{"formula": "ZrB2C2", "sg": "Pbam", "xc": "DFT (PBE)", "computed band gap [eV]": 0.00}
{"formula": "K3P", "sg": "P63/mmc", "case": "start: r²SCAN", "xc": "GW (G₀W₀@r2SCAN)", "computed band gap [eV]": 1.12}
{"formula": "PbGeBr6", "sg": "No. 148", "xc": "hybrid DFT (HSE06)", "computed band gap [eV]": 1.82}
{"formula": "LiMgAs", "sg": "No. 166", "xc": "hybrid DFT (HSE06)", "computed band gap [eV]": 1.95}
{"formula": "BaThO3", "sg": "No. 62", "xc": "hybrid DFT (HSE06)", "computed band gap [eV]": 5.54}
{"formula": "LuOCl", "sg": "No. 129", "xc": "hybrid DFT (HSE06)", "computed band gap [eV]": 6.56}
{"formula": "Co5O8", "sg": "C2", "xc": "r2SCAN+U", "computed band gap [eV]": 1.25}
{"formula": "NaSrCrH6", "sg": "No. 216", "xc": "hybrid DFT (HSE06)", "computed band gap [eV]": 4.82}
{"formula": "Hg4AsI", "sg": "P4/nbm", "xc": "r2SCAN+rVV10", "computed band gap [eV]": 0.00}
{"formula": "Ca2Pb", "sg": "No. 225", "xc": "HSE06 with spin-orbit coupling", "computed band gap [eV]": 0.67, "experiment": "Ca2Pb (PbCl2 type, Pnma): band gap = 0.46 eV"}
{"formula": "Ba4NI2Cl3", "sg": "C2", "xc": "r2SCAN+rVV10", "computed band gap [eV]": 2.09}
{"formula": "NaGeO2(OH)", "sg": "No. 4", "xc": "r2SCAN+rVV10", "computed band gap [eV]": 3.78}
{"formula": "Ni6Fe3Si3O16", "sg": "No. 5", "xc": "hybrid DFT (HSE06)", "computed band gap [eV]": 1.70}
{"formula": "Cs2AuBi", "sg": "No. 63", "xc": "TASK", "computed band gap [eV]": 1.78}
{"formula": "Tl2CuAu3Se3", "sg": "No. 13", "xc": "hybrid DFT (HSE06)", "computed band gap [eV]": 1.50}
{"formula": "AgAl2Te3I", "sg": "Cm", "xc": "hybrid DFT (HSE06)", "computed band gap [eV]": 2.05}